| formula | symmetry | theory | remark | result |
|---|---|---|---|---|
| Y2OBr3 | C2/m, No. 12 | r²SCAN+rVV10 | - | theoretical smallest valence-to-conduction band separation at the same k-point 1.22 eV |
| sodium octahydrotriborate | Pmn21, No. 31 | DFT-HSE06 | - | theoretical smallest valence-to-conduction band separation at the same k-point 7.05 eV; theoretical band gap with SOC 6.94 eV |
| RbScF4 | Cmcm | DFT-HSE06 | - | theoretical smallest valence-to-conduction band separation at the same k-point 8.69 eV; theoretical band gap with SOC 8.69 eV |
| NaGaHfBr6 | P-31c | DFT-HSE06 | - | theoretical smallest valence-to-conduction band separation at the same k-point 3.17 eV; theoretical band gap with SOC 2.83 eV; theoretical spin-orbit-corrected direct band-gap energy 3.11 eV |
| Ca3NiP2 | Pnma, No. 62 | DFT-HSE06 | - | theoretical smallest valence-to-conduction band separation at the same k-point 0.52 eV; theoretical band gap with SOC 0.44 eV; theoretical spin-orbit-corrected direct band-gap energy 0.52 eV |
| Cs2KScAs2 | Ibam | r²SCAN+rVV10 | - | theoretical smallest valence-to-conduction band separation at the same k-point 1.46 eV |
| Bi2MgMnSe4Br2 | C2/m, No. 12 | DFT-HSE06 | - | theoretical smallest valence-to-conduction band separation at the same k-point 2.04 eV; theoretical band gap with SOC 1.50 eV |
| Ba5Ru2O9Cl2 | P63/mmc, No. 194 | DFT-HSE06 | - | theoretical smallest valence-to-conduction band separation at the same k-point 2.84 eV |
| KBC4N4 | I41/a, No. 88 | DFT-HSE06 | - | theoretical smallest valence-to-conduction band separation at the same k-point 7.89 eV; theoretical band gap with SOC 7.85 eV |
| AlHS | Pnnm, No. 58 | DFT-HSE06 | - | theoretical smallest valence-to-conduction band separation at the same k-point 4.40 eV; theoretical band gap with SOC 4.40 eV |
| C18H11N3O2 | P1, No. 1 | r²SCAN+rVV10 | - | theoretical smallest valence-to-conduction band separation at the same k-point 1.33 eV |
| Tl3ZrSb3S8 | R-3m, No. 166 | DFT-HSE06 | - | theoretical smallest valence-to-conduction band separation at the same k-point 0.89 eV; theoretical band gap with SOC 0.72 eV; theoretical spin-orbit-corrected direct band-gap energy 0.73 eV |
| RbPuSbO6 | Imma, No. 74 | DFT-r2SCAN | - | theoretical smallest valence-to-conduction band separation at the same k-point 0.80 eV; theoretical band gap with SOC 0.47 eV |
| ordered In0.5Al0.5WO4 | P-3m1, No. 164 | DFT-HSE06 | - | theoretical smallest valence-to-conduction band separation at the same k-point 4.92 eV; theoretical band gap with SOC 4.82 eV |
| Ra2PuAmO6 | Fm-3m, No. 225 | DFT-r2SCAN | - | theoretical smallest valence-to-conduction band separation at the same k-point 0.21 eV; theoretical band gap with SOC 0.00 eV |
| ordered Zr0.5Ti0.5Br2 | Cm, No. 8 | DFT-HSE06 | - | theoretical smallest valence-to-conduction band separation at the same k-point 1.10 eV |
| Cs2PdI2Br4 | I4/mmm, No. 139 | DFT-HSE06 | - | theoretical smallest valence-to-conduction band separation at the same k-point 1.42 eV; theoretical band gap with SOC 0.98 eV; theoretical spin-orbit-corrected direct band-gap energy 1.35 eV |
| C16H21ClNRu | P-1, No. 2 | DFT-HSE06 | - | theoretical smallest valence-to-conduction band separation at the same k-point 2.09 eV; theoretical band gap with SOC 2.07 eV |
| Cs2Ga2As2O | C2/m, No. 12 | DFT-HSE06 | - | theoretical smallest valence-to-conduction band separation at the same k-point 1.80 eV; theoretical band gap with SOC 1.65 eV |
| SrPt4P6 | C2/c | GW (G0W0@r²SCAN) | - | theoretical smallest valence-to-conduction band separation at the same k-point 0.90 eV; Z_VBM 0.78; quasiparticle renormalization factor Z at the CBM 0.79; theoretical band gap with SOC 0.77 eV; theoretical spin-orbit-corrected direct band-gap energy 0.92 eV |
| cobalt(II) arsenate | P21/c, No. 14 | DFT-HSE06 | - | theoretical smallest valence-to-conduction band separation at the same k-point 3.66 eV |
| rubidium calcium chloride | I4/mcm, No. 140 | DFT-HSE06 | - | theoretical smallest valence-to-conduction band separation at the same k-point 6.75 eV; theoretical band gap with SOC 6.73 eV |
| Ca2ZnRuO6 | C2/m, No. 12 | DFT-HSE06 | - | theoretical smallest valence-to-conduction band separation at the same k-point 0.75 eV |
| Ho(TeO3)Cl | Pnma, No. 62 | DFT-HSE06 | 4f levels left out | theoretical smallest valence-to-conduction band separation at the same k-point 5.36 eV; theoretical band gap with SOC 5.26 eV; theoretical spin-orbit-corrected direct band-gap energy 5.33 eV |
| ordered Zr0.25Ti0.75Se2 | R-3m, No. 166 | DFT-HSE06 | - | theoretical smallest valence-to-conduction band separation at the same k-point 0.12 eV; theoretical band gap with SOC 0.00 eV |
| RaCo2(AsO4)2 | R-3, No. 148 | DFT-HSE06 | - | theoretical smallest valence-to-conduction band separation at the same k-point 4.08 eV; theoretical band gap with SOC 3.67 eV |
| AgCrSnSe3 | Cmcm, No. 63 | DFT-r2SCAN | - | theoretical smallest valence-to-conduction band separation at the same k-point 0.84 eV; theoretical band gap with SOC 0.57 eV |
| Rb2TlFeO4 | I-4, No. 82 | DFT-HSE06 | - | theoretical smallest valence-to-conduction band separation at the same k-point 2.70 eV; theoretical band gap with SOC 2.64 eV |
| CuPuBr6 | C2/m, No. 12 | DFT-HSE06 | - | theoretical smallest valence-to-conduction band separation at the same k-point 1.88 eV |
| GdMgCuAs2 | P3m1 | DFT-HSE06 | - | theoretical smallest valence-to-conduction band separation at the same k-point 0.98 eV |
| CsAgCuCl4 | P21/m, No. 11 | r²SCAN+U+rVV10 | - | theoretical smallest valence-to-conduction band separation at the same k-point 0.39 eV |
| RaSrGa4O8 | Imm2, No. 44 | DFT-HSE06 | - | theoretical smallest valence-to-conduction band separation at the same k-point 4.83 eV; theoretical band gap with SOC 4.80 eV; theoretical spin-orbit-corrected direct band-gap energy 4.80 eV |